Simulation summary

With r²SCAN+rVV10//rev-vdW-DF2, we obtain for the reaction AlH(hfac)* → AlH* + hfac* on Ru(0001) (hfac: hexafluoroacetylacetonate) (remark: the same calculation in rev-vdW-DF2 missed its lab check) an activation energy (E_a) relative to the adsorbed reactant state of 1.45 eV. With r²SCAN+rVV10//rev-vdW-DF2, we obtain for the reaction MoO(acac)2* → Mo(acac)2* + O* on Mo(110) (acac: acetylacetonate) (remark: the same calculation in rev-vdW-DF2 missed its lab check) an activation energy (E_a) relative to the adsorbed reactant state of 0.79 eV.